{"compound": "clean C54-TiSi₂(001)", "system": "surface Ti atom (bonded to H and 7 Si, and to C and Ga of the adsorbate; level with the adsorbate-free surface's top heavy atom) beside reacted GaEt3 (split into C4H10Ga (on Si and Ti) and C2H5 (on Si and Ti)), adsorbate coverage of 0.64 per nm²", "method": "r²SCAN+rVV10", "remark": "the thin slab distorts; the surface is metastable, as it has a lower form; other products may be lower", "internuclear distance of the titanium-hydrogen bond [Å]": 2.15, "minimum Ti–Si bond length [Å]": 2.52, "largest bond length d(Ti–Si) [Å]": 2.88, "Ti–C bond length to the adsorbate [Å]": 2.74, "Ti–Ga bond length to the adsorbate [Å]": 2.89}